DFT results

Crystal & Case & Functional & Remark & Result \\
\hline
a free-standing (111) film of 5 cation layers cut from polar orthorhombic (Pca21) ZrO2 & polar axis c, with 2 × (O replaced by 2 F) on each face per 46 Å² cell & one-shot HSE06 on r2SCAN+rVV10 orbitals and geometries & not checked against measurements; it may have no barrier to the lower form; only metastable; the k-mesh can miss a band edge & ionization energy I at the face with positive polarization charge 8.59 eV; E$_{vac}$ − E$_{VBM}$ at the negative polar surface 9.90 eV; EA (positive polar face) 3.64 eV; EA (negative polar face) 4.94 eV; calculated band-gap energy (counting any surface states) 5.0 eV \\
a free-standing (101) film of 8 cation layers cut from polar orthorhombic (Pmn21) HfO2 & indexed on a 3.4 × 5.1 × 3.8 Å cell, bare, faces named by its polarization as cut & one-shot HSE06 on r2SCAN+rVV10 orbitals and geometries & not checked against measurements; the film left that phase as it relaxed, and what it became depends on the search; the k-mesh can miss a band edge & ionization energy I at the face with positive polarization charge 8.32 eV; E$_{vac}$ − E$_{VBM}$ at the negative polar surface 8.22 eV; EA (positive polar face) 2.83 eV; EA (negative polar face) 2.74 eV; calculated band-gap energy (counting any surface states) 5.5 eV \\
free-standing (001) slab of monoclinic (P21/c) Hf$_{0.5}$Zr$_{0.5}$O$_2$ with 6 cation layers & Hf and Zr in alternate planes, 1×2 cell, bare & HSE06 on r2SCAN+rVV10 geometries & not checked against measurements; the k-mesh can miss a band edge & ionisation energy I (mean of top and bottom faces) 8.68 eV; χ (mean of both faces) 3.16 eV; calculated band-gap energy (counting any surface states) 5.5 eV \\
a free-standing (100) film of 6 cation layers cut from brookite (Pbca) TiO2 & indexed on a 9.2 × 5.4 × 5.1 Å cell, with 1 × (O replaced by NH) on each face per 28 Å² cell & r2SCAN+rVV10 & not checked against measurements; sensitive to the arrangement of H; the k-mesh can miss a band edge & ionisation energy I (mean of top and bottom faces) 6.47 eV; χ (mean of both faces) 4.33 eV; calculated band-gap energy (counting any surface states) 2.1 eV \\